Simulation summary

r²SCAN+rVV10 run on amorphous HfO2 film surface with an areal OH density of 6.7/nm², reaction O-H* + HfI4 → O-HfI3* + HI at a full inhibitor layer of acetylacetone (enol) (bound by Hacac + OH* → C5H7O2* + H2O; 3.3 per nm²), less one molecule per cell,, A = 1.19 nm² per cell (remark: not checked against measurements; one patch of a glass that a learned potential made; the separated products may be too high) finished: ΔE, separated reactants → separated products = -1.23 eV
r²SCAN+rVV10//rev-vdW-DF2 run on the reaction BCl* + H* → HCl* + B* on Ru(0001) (remark: not checked against measurements) finished: ΔE of reaction with adsorbates at infinite separation = 1.65 eV
RPBE//rev-vdW-DF2 run on reaction ring-C6* → chain-C6* on Si-terminated PtSi(011) (axes b < a < c), chain-C6: a chain of bare carbon atoms, ring-C6: a ring of bare carbon atoms (remark: not checked against measurements) finished: ΔE of reaction with adsorbates at infinite separation = -1.61 eV
ωB97M-V//r²SCAN+rVV10 run on amorphous SiO2 with 4.1 OH per nm², reaction O-H* + HfCp(NMe2)3 → O-Hf(C5H5)(NMe2)2* + HNMe2 (HfCp(NMe2)3 = (cyclopentadienyl)tris(dimethylamido)hafnium) at a full inhibitor layer of trimethoxy(propyl)silane (bound by Si(nPr)(OMe)3 + H* → SiC5H13O2* + CH4O; 2.8 per nm²), 1.45 nm² cell (remark: not checked against measurements; one patch of a glass that a learned potential made; the slab has a lower form) finished: ΔE, separated reactants → separated products = 0.75 eV
rev-vdW-DF2 run on fragmentation of adsorbed SiH3N(CH3)2 into N(CH3)2 and SiH3 adspecies on Si-terminated NbSi2(10-12) (remark: not checked against measurements) finished: ΔE of reaction with adsorbates at infinite separation = -0.28 eV
optB88-vdW//rev-vdW-DF2 run on loss of one H atom from adsorbed CH3N(CH2)NH2 to the Rh(111) surface, leaving CH3N(CH)NH2* and H* (remark: not checked against measurements) finished: ΔE of reaction with adsorbates at infinite separation = 0.04 eV
r²SCAN+rVV10 run on bare W(110), reaction APTES → Si(OEt)2(C3H8N)* + OEt* (APTES = (3-aminopropyl)triethoxysilane), 1.13 nm² cell (remark: not checked against measurements) finished: energy of the adsorbed products relative to the separated reactants, with surface annealing = -4.10 eV
HSE06-D3(BJ)//r²SCAN+rVV10 with a ωB97M-V cluster correction run on otherwise H-passivated Si(001)-2×1 surface, reaction SiH2* → Si* + H2(g) (elimination from an adsorbed fragment; the group's H leaves with one of its own H atoms) bridging the two atoms of one dimer (Si and Si), A = 2.36 nm² per surface cell (remark: not checked against measurements) finished: energy of reaction to the separated products = 1.69 eV, ΔE_r to the adsorbed product state, prior to desorption = 1.65 eV, product desorption energy = 0.05 eV
RPBE//r²SCAN+rVV10 run on Ag(111) with 0.9 Cl per nm² on its terrace, etch step *Ag + *Cl → AgCl(g) (the Ag is an adatom, and takes Cl from the terrace), 1.15 nm² cell (remark: not checked against measurements) finished: E_rxn to the isolated products = 1.08 eV, reaction energy with the products still adsorbed = 0.03 eV, E_des of the gaseous product = 1.06 eV
RPBE//rev-vdW-DF2 run on the reaction COH* → OH* + C* on Si-terminated C49-TiSi2(021) (axes a < c < b) (remark: not checked against measurements) finished: ΔE of reaction with adsorbates at infinite separation = -1.73 eV
rev-vdW-DF2 run on cleavage of hydrogen from surface-bound CH2CHCH2, with CH2CCH2 and H both staying adsorbed, on θ-CuAl2(001) terminated by aluminum (remark: not checked against measurements) finished: ΔE of reaction with adsorbates at infinite separation = 0.39 eV
r²SCAN+rVV10 run on clean (111) facet of Cu, reaction [C5H9O2]* + Ru(tmm)(CO)3 → [C5H9O2]Ru(tmm)(CO)2* + CO (Ru(tmm)(CO)3 = tricarbonyl(trimethylenemethane)ruthenium) at a full inhibitor layer of pivalic acid (bound by tBuCOOH → C5H9O2* + ½ H2; 3.4 per nm²), A = 1.48 nm² per cell (remark: not checked against measurements) finished: ΔE_r for forming the adsorbed products from the non-interacting reactants = 0.95 eV, ΔE, separated reactants → separated products = 2.04 eV
rev-vdW-DF2 run on reaction MoH2(EtCp)* → MoH(EtCp)* + H* on Mo(110) (remark: this method puts whole depositions too far uphill) finished: ΔE of reaction with adsorbates at infinite separation = -0.13 eV
r²SCAN+rVV10//rev-vdW-DF2 run on loss of one H atom from adsorbed CH3NC to the Al/Rh-terminated RhAl(110) surface, leaving CH2NC* and H* (remark: not checked against measurements) finished: ΔE of reaction with adsorbates at infinite separation = 0.58 eV
RPBE//rev-vdW-DF2 run on H loss from adsorbed Mo(NH3)(PF3) to give Mo(NH2)(PF3)* and H* on β-Mo2N(001) with Mo/N termination (remark: this method puts whole depositions too far uphill) finished: ΔE of reaction with adsorbates at infinite separation = -0.55 eV
ωB97M-V//r²SCAN+rVV10 run on hydroxylated ZrO2(-111) in the monoclinic phase, with 4.5 bridging OH/nm², reaction C6H11O* + H2 → C6H12O + H* at a full inhibitor layer of 3-hexyne (bound by hexyne + H* → C6H11*; 3.0 per nm²), A = 1.33 nm² per cell (remark: r2SCAN+rVV10 missed its lab check on layers' densities and losses) finished: ΔE_r for forming the adsorbed products from the non-interacting reactants = 1.12 eV, ΔE, separated reactants → separated products = 2.26 eV, by-product desorption energy = 1.14 eV
optB88-vdW//rev-vdW-DF2 run on the reaction SiH2I* → SiH2* + I* on Si-terminated TiSi(210) (axes b < c < a) (remark: not checked against measurements) finished: ΔE of reaction with adsorbates at infinite separation = -0.05 eV
r²SCAN+rVV10 run on otherwise clean silicon (001)-2×1 surface with one germanium atom just beneath the site, reaction SiH2* → SiH* + H* (decomposition of an adsorbed fragment; the group's H moves to a surface Si atom that is two bonds from its site) bridging the two atoms of one dimer (Si and Si), A = 2.36 nm² per surface cell (remark: not checked against measurements; the path was followed in a higher electronic state) finished: reaction energy = 0.06 eV
optB88-vdW//rev-vdW-DF2 run on the reaction Ir(CH2CHCH2)3* → Ir(CH2CHCH2)2* + CH2CHCH2* on Ir(211) (remark: this method puts whole depositions too far uphill) finished: ΔE of reaction with adsorbates at infinite separation = -1.48 eV
RPBE//rev-vdW-DF2 run on the reaction Zr(N(CH3)2)* + H* → Zr* + HN(CH3)2* on Si-terminated ZrSi2(021) (axes c < a < b) (remark: this method puts whole depositions too far uphill) finished: ΔE of reaction with adsorbates at infinite separation = 1.29 eV
rev-vdW-DF2 run on surface dissociation step C2H2(ad) → 2 CH(ad) on IrAl(110), Al/Ir termination (remark: not checked against measurements) finished: ΔE of reaction with adsorbates at infinite separation = 1.17 eV
rev-vdW-DF2 run on the reaction SiI3CH2CHCH2* → CH2CHCH2* + SiI3* on Ni-terminated δ-Ni2Si(100) (axes b < a < c) (remark: not checked against measurements) finished: ΔE of reaction with adsorbates at infinite separation = -1.24 eV
rev-vdW-DF2 run on reaction AlH(N(CH3)2)2* → Al(N(CH3)2)2* + H* on Al-terminated RuAl(100) (remark: this method puts whole depositions too far uphill) finished: ΔE of reaction with adsorbates at infinite separation = 0.97 eV
r²SCAN+rVV10//rev-vdW-DF2 run on the reaction SiHOC(CH3)(CHC(CH3)(O))* → acac* + SiH* on Ni/Si-terminated NiSi(010) (axes b < a < c), acac: acetylacetonate (remark: not checked against measurements) finished: ΔE of reaction with adsorbates at infinite separation = -0.78 eV
r²SCAN+rVV10//rev-vdW-DF2 run on the reaction Ta(N(CH3)2)2(NH2)* → Ta(N(CH3)2)2* + NH2* on N-terminated ε-TaN(10-11) (remark: this method puts whole depositions too far uphill) finished: ΔE of reaction with adsorbates at infinite separation = -0.60 eV
optB88-vdW//rev-vdW-DF2 run on reaction ScCp3* + H* → ScCp2* + CpH* on Al/Sc-terminated Al3Sc(111) (remark: this method puts whole depositions too far uphill) finished: ΔE of reaction with adsorbates at infinite separation = 0.10 eV
r²SCAN+rVV10//rev-vdW-DF2 run on the reaction CCHCHCHCHO* → CCHCHCHCO* + H* on Ni(111) (remark: not checked against measurements) finished: ΔE of reaction with adsorbates at infinite separation = -0.20 eV
optB88-vdW//rev-vdW-DF2 run on fragmentation of adsorbed CH2NH into CH2 and NH adspecies on Si-terminated TaSi2(10-12) (remark: not checked against measurements; the surface itself rearranges) finished: ΔE of reaction with adsorbates at infinite separation = -1.00 eV
rev-vdW-DF2//r²SCAN+rVV10 run on AlN(0001) surface terminated by NH2 on three quarters of the top Al and by NH3 on the remaining quarter, reaction N-H* + MoO2(acac)2 → N-MoO2(acac)* + Hacac (MoO2(acac)2 = bis(acetylacetonato)dioxomolybdenum), A = 1.00 nm² per cell (remark: not checked against measurements; the polar slab has an unscreened field) finished: annealed-surface reaction energy, separated reactants to separated products = 0.05 eV
HSE06-D3(BJ)//r²SCAN+rVV10 run on amorphous Al2O3 with 7.2 OH per nm², reaction [C6H13S]* + MoO2Cl2 → Cl* + [C6H13S]MoO2Cl at a full inhibitor layer of hexanethiol (bound by HexSH + OH* → C6H13S* + H2O; 4.5 per nm²), 1.11 nm² cell (remark: not checked against measurements; one patch of a glass that a learned potential made; the slab has a lower form) finished: ΔE_r for forming the adsorbed products from the non-interacting reactants = -0.57 eV
optB88-vdW//rev-vdW-DF2 run on reaction Si3H8* → SiH3SiH2* + SiH3* on Si-terminated tetragonal MoSi2(112) precovered with 16.9 Si per nm², in-plane cell area 1.24 nm² (remark: not checked against measurements; the surface itself rearranges; the layer rearranges into a lower form than its reference; the layer has a lower arrangement that the search missed) finished: ΔE of reaction with adsorbates at infinite separation = -1.36 eV
optB88-vdW//rev-vdW-DF2 run on SiIOH_ads → SiOH_ads + I_ads on silicon-terminated Mo3Si(110) (remark: not checked against measurements) finished: ΔE of reaction with adsorbates at infinite separation = -0.07 eV